DFT results

Q: What does DFT-r2SCAN give for Mn2Os2O7 (I4122, tetragonal)?
A: The largest atomic moment is 4.16 μB, the magnetisation is 0.00 T and the lead of parallel spins over the best other order is -137 meV per magnetic atom.

Q: What does r2SCAN+rVV10 give for Cs4Os2O3Br9 (I4/mmm, tetragonal) (remark: the magnetic order is undecided)?
A: The largest atomic moment is 1.28 μB, the magnetisation is 0.02 T and the lead of parallel spins over the best other order is -2 meV per magnetic atom.